We ran rev-vdW-DF2 on CH2NH* → CH2N* + H* on Ru(10-15) (remark: not checked against measurements) and found that its energy of reaction with all species adsorbed separately is -0.31 eV.

We ran PBE0-D3(BJ) on r²SCAN+rVV10 geometries on the reaction Si-N + HCl → Si-Cl + H-N of one molecule with one Si-N bond in a-SiOCN containing 11 at.% H (Si40O40N18C10H14 cell) (cleavage of one typical 1.81 Å bond between the attacked Si (bonded to 2 O, 2 N) and N (bonded to 3 Si, at 106° and 127° to the cleaved bond)) (remark: not checked against measurements; the glass is a bond-switching model) and found that its energy of the unreacted molecule adjacent to the bond vs. the isolated molecule and guest-free glass is -0.08 eV.

We ran HISS on a-In-Ga-Zn-O (In:Ga:Zn = 5:1:6) containing an O_i defect (at a site where it rests at charge 0 as a peroxide ion, with O bonded to Ga at 1.88 Å, In at 2.37 Å, and O bonded to Zn at 2.01 Å, Zn at 2.12 Å, In at 2.36 Å, Fermi level at the conduction band minimum, against ½O2) (remark: a learned potential made the glass; not checked against measurements, and a related check on crystals missed; one site in one model; includes a lasting rearrangement of the glass) and found that its E_f (q = -2) is -1.31 eV.

When the reaction 1/2 [RhCl(PF3)2]2(g) + 1/6 B2H6(g) → Rh(s) + 1/3 BCl3(g) + 2 PF3(g) + 1/2 H2(g) is calculated with ωB97M-V with measured sublimation enthalpies (remark: this method missed its lab check), the ΔrH(298 K) is 0.09 eV.

When an In atom (bonded to 5 O; 3.56 Å from the defect) at interstitial H (charge -1; as H on metal; nearest metals In at 1.8 Å, In at 2.1 Å, Ga at 2.9 Å, In at 3.6 Å and In at 3.7 Å) in amorphous In-Ga-Zn-O (In:Ga:Zn = 10:1:1) is calculated with r2SCAN (remark: not checked against measurements; a learned potential made the glass; usually not the lowest form at this charge; without the cell's charged background, about 0.2 eV higher per unit of positive charge; with the core hole its sign may differ), the In 1s XPS binding energy shift (initial-state approximation) referenced to the mean of all In sites in the defect-free film is 0.17 eV and the initial-state indium 1s core-electron binding energy minus that of the same atom without the defect is 0.07 eV.

When gallium substituting for silicon (GaSi) in beta-SiC (charge state -1, free-carrier scattering neglected, defect concentration 1 × 10²⁰ cm⁻³) is calculated with PBEsol (partly with r²SCAN force constants) + T-matrix and Boltzmann transport (remark: the same calculation in r2SCAN missed its lab check on dopants that give free carriers; the defect's scattering is probably a little low; may not be converged in the phonon mesh), the κph at 300 K for a 20 nm phonon-boundary scattering length is 30.3 W/(m·K), the κph at 300 K for a 100 nm phonon-boundary scattering length is 67.8 W/(m·K) and the κph at 300 K for a 1000 nm phonon-boundary scattering length is 118 W/(m·K).

When the gas-phase dissociative ionization e⁻ + AlMeBr2 → AlMeBr⁺ + Br + 2 e⁻ is calculated with r²SCAN-D4//ωB97X-D3(BJ) (remark: not checked against measurements), the Eth (thermochemical, 0 K) is 11.28 eV.

When beta′-AgZn in Pm-3m is calculated with r²SCAN + spin-orbit coupling (remark: not checked against measurements), the (ħω_p)² is 92.8 eV².

We ran PBE0-D3(BJ)/SMD//B3LYP-D4 on Si-N bond breaking in silicon nitride (modeled by the cluster Si(NH2)3-N(SiH3)2) by H2O with assistance from 1,2-ethanediamine in aqueous solution (associative pathway, 3 additional explicit waters, etchant concentration 1 mol/L) (remark: this method missed its lab check) and found that its relative Gibbs energy of the pre-reactive complex (25 °C, separated reactants as zero) is 12.9 kJ mol⁻¹, its G_rel of the Si–O bond-forming, H-transfer transition state TS1 (25 °C, zero at separated reactants) is 58.3 kJ mol⁻¹, its Gibbs free energy of the first intermediate (adduct) relative to the separated reactants at 25 °C is 50.8 kJ mol⁻¹, its ΔG(separated reactants → TS2) at 25 °C (H transfer) is 60.8 kJ mol⁻¹, its Gibbs free energy of the second intermediate (adduct) relative to the separated reactants at 25 °C is 3.4 kJ mol⁻¹ and its Gibbs energy ΔG of the Si–N bond-breaking transition state TS3 at 25 °C referenced to infinitely separated reactants is 69.4 kJ mol⁻¹.

We ran one-shot HSE06 on r²SCAN+rVV10 orbitals and geometries on an unsupported 5-cation-layer ZrO2 (101) slab cleaved from the tetragonal P42/nmc phase (indexed in a 3.6 × 3.6 × 5.2 Å basis, double-sided H2O adsorption, 1 per side per 45 Å² cell) (remark: the same calculation in r2SCAN+rVV10 missed its lab check) and found that its γ_surf (mean of both faces, relative to the crystal and free H2O at 0 K) is 0.62 J/m² and its adsorption energy per H2O relative to the bare film (negative if favorable) is -1.537 eV.

We ran ωB97M-V without VV10//ωB97X-D3(BJ) on gaseous Ti(NMe2)(OH) (name: (dimethylamido)(hydroxo)titanium) and found that its permanent dipole moment is 0.99 D.

When the gas-phase reaction InH3(NHMe2) → InH3 + HNMe2 is calculated with PBE0-D3(BJ) (remark: this method missed its lab check), the bond dissociation enthalpy at 298 K is 86.9 kJ mol⁻¹ and the ΔrS(298 K, 1 bar) is 137 J/(mol K).

When MoCl5 adsorbed on a full inhibitor layer of (dimethylamino)trimethylsilane (bound by SiMe3(NMe2) + H* → SiC3H9* + C2H7N; 2.7 per nm²) on native oxide of tungsten, modeled as amorphous WO3 with 4.1 OH per nm² (1.46 nm² supercell) is calculated with rev-vdW-DF2//r²SCAN+rVV10 (remark: not checked against measurements; one patch of a glass that a learned potential made), the E_ads of the molecule (negative = bound) is -0.44 eV.

When the reaction SiBr2Cl* → SiBrCl* + Br* on Si-terminated Mo3Si(110) is calculated with harmonic transition-state theory on rev-vdW-DF2 (remark: this method missed its lab check on barriers), the log10 kf(200 °C) in s⁻¹ is 10.6, the log10 kf(300 °C) in s⁻¹ is 10.9, the log10 kf(400 °C) in s⁻¹ is 11.2 and the log10(k_rev/s⁻¹) at 300 °C, per site at unit coverages is 11.1.

We ran HSE06 on low-density amorphous InGaZnO4 (4.75 g/cm³) with one O atom replaced by F (oxygen position formerly bound to gallium (1.82 Å) and indium (2.15, 2.16 Å), electron chemical potential at the CBM, atomic references ½F2 and ½O2) (remark: a learned potential made the glass; not checked against measurements; one site in one model; includes a lasting rearrangement of the glass) and found that its E_f (q = -1) is -0.45 eV.

When a free pair of neutral cobalt and thallium atoms (most stable electronic state found) is calculated with scalar-relativistic r²SCAN, the E(next) − E(lowest) for the electron configurations found at R = 1.8 Å is 0.61 eV, the E(next) − E(lowest) for the electron configurations found at R = 2 Å is 0.36 eV, the E(next) − E(lowest) for the electron configurations found at R = 2.2 Å is 0.24 eV and the E(next) − E(lowest) for the electron configurations found at R = 2.4 Å is 0.17 eV.

We ran RPBE//r²SCAN+rVV10 on the reaction SiH3* + H* → SiH2* + H2(g) (elimination from an adsorbed fragment; the group's H leaves with the other site's H) at the two atoms of one dimer (Ge-SiH3 and Ge-H) on otherwise H-covered Si(001)-2×1 (2.36 nm² cell) (remark: not checked against measurements; a spin crossing wasn't calculated) and found that its energy barrier is 2.25 eV and its overall energy barrier including desorption (largest rise from any state to a later one) is 2.25 eV.

When lanthanum and aluminum co-doped monoclinic Hf0.5Zr0.5O2 (P21/c) on 3.12% and 3.12% of cation sites respectively, with 1.56% of O sites vacant for charge compensation (zero external stress, random alloy modelled by one Hf15Zr15LaAlO63 SQS) is calculated with HSE06 (remark: not checked against measurements), the theoretical band gap Eg (counting any defect levels) is 5.09 eV.

We ran r²SCAN+rVV10//rev-vdW-DF2 on the reaction MoH2Cp2* → MoH2(cyclo[CCHCHCHCH])(Cp)* + H* on Mo(110) precovered with 6.8 O per nm² (surface cell area 1.75 nm²) (remark: the same calculation in rev-vdW-DF2 missed its lab check on clean surfaces' barriers) and found that its transition-state energy referenced to the vapour-phase reactant is -3.07 eV and its change in transition-state energy from the clean surface, with both energies relative to the gas is 0.97 eV.

When a free pair of neutral magnesium and nickel atoms (lowest-energy electronic solution found, classical scattering integral over the repulsive part of the pair potential, energy as ECM) is calculated with scalar-relativistic CCSD(T) (remark: not checked against measurements; less sure, as one determinant describes the pair poorly), the transport cross section at 100 eV is 2.77 Å², the transport cross section at 300 eV is 1.64 Å², the transport cross section at 1000 eV is 0.781 Å² and the transport cross section at 3000 eV is 0.358 Å².

We ran r2SCAN on an H atom (of a hydroxyl; nearest O at 0.984 and 1.92 Å; its O has In at 2.16 Å (which has 6 O), In at 2.30 Å (6 O)) at interstitial H (charge -1; as a hydroxyl; nearest metals Zn at 2.2 Å, In at 2.6 Å, Zn at 2.9 Å, In at 3.1 Å and In at 3.1 Å) in amorphous In-Zn oxide (In:Zn = 2:1) (remark: such values missed their lab check, which had only other elements; a learned potential made the glass; the structure isn't a minimum in HSE06; it may ionize in a larger cell; metals trap two of the electrons, and in HSE06 such forms are almost never as stable as charge +1; includes a lasting rearrangement of the glass) and found that its NQCC C_Q for ²H is 0.237 MHz and its quadrupolar asymmetry is 0.07.

We ran r²SCAN+rVV10 on polar orthorhombic (Pca21) HfO2 with Fe on 18.8% of the cation sites and compensating vacancies on 4.69% of the O sites (stress-free, one quasi-random Hf26Fe6O61 cell) and found that its effective coordination number (ECN) of Fe is 5.3, its mean bond length around Fe is 2.021 Å, its effective coordination number (ECN) of Hf is 6.5, its mean bond length around Hf is 2.118 Å, its effective coordination number (ECN) of O is 3.3 and its mean bond length around O is 2.102 Å.

We ran PBE0-D3(BJ)/SMD//B3LYP-D4 with no outer waters and a literature proton hydration energy on the dissociation of [Co(C5H7O2)(H2O)4]⁺ into [Co(C5H7O2)(OH)(H2O)2], H2O and H⁺ in water (ligand, in any protonation state: acetylacetonate) (remark: the same calculation in ωB97M-V/SMD missed its lab check; the method's mean absolute error on like measurements is 4.1 log units) and found that its pK_a at 25 °C is 11.6.

We ran r²SCAN ΔSCF on r²SCAN+rVV10 geometries on an N atom (bonded to 2 C and Si) of intact adsorbed SiH3(NEt2) on bare RuAl (110) substrate (1.00 nm⁻² coverage) (remark: its lab check passed, but had no case like this; at best metastable, as a reacted form is lower) and found that its EB(N 1s) (EF = 0, calibrated to one experimental line) is 398.59 eV.

We ran HSE06 on r²SCAN geometries on an O atom (of a hydroxyl; neighbours Zn at 2.02 Å (which has 4 O), In at 2.29 Å (6 O), Zn at 2.32 Å (5 O); H at 0.970 Å; 0.97 Å from the defect) at interstitial H (charge +1; as a hydroxyl; nearest metals Zn at 2.3 Å, Zn at 2.6 Å, Zn at 2.7 Å, In at 2.8 Å and In at 2.8 Å) in amorphous In-Ga-Zn-O (In:Ga:Zn = 4:2:3) (remark: such values missed their lab check; a learned potential made the glass) and found that its ¹⁷O NMR quadrupolar coupling parameter C_Q is -6.29 MHz and its quadrupolar asymmetry is 0.77.

When Sr- and Ta-codoped o-ZrO2 (Pca2₁), Sr at 3.12% and Ta at 6.25% of the cation sublattice (zero external stress, random alloy modelled by one Zr29Ta2SrO64 SQS) is calculated with HSE06, the mean static relative permittivity at constant strain is 25.7, the static k value along the long a-axis at fixed strain is 21.7, the static dielectric tensor component ε22 at constant strain is 28.2 and the static dielectric tensor component ε33 at fixed strain, with 3 along the polar axis c is 27.1.

When the etch step (*N)SiF3 + HF(g) + NH3(g) → *NH + NH3(g) + SiF4(g) (HF breaking the last Si-N back bond, with NH3 as the proton's relay; once the site has reacted with 2 HF) on amorphous Si3N4 terminated with 4.3 F atoms and 4.3 NH groups per nm² (Si site with initial Si-F bond lengths of 1.57, 1.58 and 1.58 Å and Si-N of 1.67 Å, cleavage of the 1.67 Å bond, 1.16 nm² surface cell) is calculated with HSE06-D3(BJ)//r²SCAN+rVV10 (remark: its edge-sharing tetrahedra may be unusually reactive; one patch of a glass that a learned potential made; one site of one small amorphous model; the surface is metastable, as it has a lower form), the theoretical thin-slab E_gap incl. surface states after reaction and desorption of any volatile product is 5.07 eV, the top of the slab's occupied states relative to vacuum at the end of the step, with any evolved gas removed is -6.41 eV and the E_LUMO of the reacted slab (E_vac = 0, any gas product removed) is -1.34 eV.

When the reaction TiCpCl3* → Ti(cyclo[CCHCHCHCH])Cl3* + H* on Si-terminated C49-TiSi2(021) (axes a < c < b) is calculated with harmonic transition-state theory on RPBE//rev-vdW-DF2 (remark: further bonds break past the saddle), the log10(k_rev/s⁻¹) at 300 °C, per site at unit coverages is -2.2 and the log10 of the reactive sticking coefficient at 300 °C is -21.6.

We ran r²SCAN+rVV10 on one CH4 molecule in densified SiO2 glass (transition state at a single cell's bottleneck: centre to nearest atom of the empty glass 1.84 Å, ring composition 7 Si and 7 O, shortest guest–glass separation H···O 1.99 Å) (remark: the glass is a bond-switching model) and found that its ω_harm of the guest (7th highest mode, fixed host) is 1410 cm^-1, its ω_harm of the guest (8th highest mode, fixed host) is 1400 cm^-1, its ω_harm of the guest (9th highest mode, fixed host) is 1390 cm^-1, its ω_harm of the guest (10th highest mode, fixed host) is 740 cm^-1, its ω_harm of the guest (11th highest mode, fixed host) is 560 cm^-1 and its ω_harm of the guest (12th highest mode, fixed host) is 500 cm^-1.

We ran ωB97M-V//ωB97X-D3(BJ) on the gas-phase dissociative ionization e⁻ + Ni(EtCp) → Ni + EtCp⁺ + 2 e⁻ (remark: not checked against measurements; unsure, as CCSD(T) disagrees; a ground state's spin is unsure) and found that its Eth (thermochemical, 0 K) is 10.73 eV.

We ran r²SCAN with semicore states on an O atom (bonded to 2 In and 1 Ga at 1.91 to 2.09 Å) in amorphous In-Ga-Zn-O (In:Ga:Zn = 2:1:1) (quenched structure 1, no defects) (remark: such values missed their lab check; a learned potential made the glass) and found that its ¹⁷O NMR quadrupolar coupling parameter C_Q is 4.45 MHz.

We ran HSE06 on r²SCAN+rVV10 geometries on polar orthorhombic (Pca21) ZrO2 with Sc on 12.5% of the cation sites and Ta on 12.5% of the cation sites (stress-free, one quasi-random Zr24Sc4Ta4O64 cell, lowest unconstrained path found for polarization reversal in 32 formula units) (remark: the saddle is unconfirmed) and found that its theoretical band gap Eg (at the transition state) is 5.17 eV.